Computed values

Task: estimate the r²SCAN + spin-orbit coupling result for hexagonal La₃TiP₅ (P6₃/mcm, hexagonal) (remark: The undoped crystal's own electrons and holes change the coefficient by 10 μV/K or more up to 10²¹ per cm³ at 300 K, up to 10²¹ at 600 K and up to 10²¹ at 900 K, and the second set's often at heavier doping and lower temperature too. Those values hang on the overlap, and on giving electrons and holes the same relaxation time. r2SCAN can close a real gap. HSE06 gives these bands no gap).
Answer: undoped Seebeck coefficient at 300 K in the density-of-states scattering model 0 μV K⁻¹, undoped Seebeck coefficient at 600 K in the density-of-states scattering model 17 μV K⁻¹ and undoped Seebeck coefficient at 900 K in the density-of-states scattering model 26 μV K⁻¹

Q: What does DFT (r2SCAN) give for WAl5 (P6322) (at 300 K) (remark: metallic, and in good metals electrons carry most of the heat; the lattice part leaves out scattering by electrons, so may be too high)?
A: The κe (Wiedemann–Franz, 300 K) is 68 W/mK, the lattice thermal conductivity along the a axis is 9.0 W/mK, the lattice thermal conductivity κl in the b direction is 9.0 W/mK and the lattice thermal conductivity along [001] is 11 W/mK.

Q: What does r²SCAN+rVV10 give for tetragonal AgGaGeSe₄ (I4̄, tetragonal) (at 600 K)?
A: The frequency at which the normalised accumulated lattice thermal conductivity reaches 50% is 25 cm⁻¹ and the frequency at which the normalised accumulated lattice thermal conductivity reaches 90% is 68 cm⁻¹.

Q: What does r²SCAN+U and HSE06 give for Mg6NiMnO8 (P4/mmm)?
A: The static dielectric constant is 11.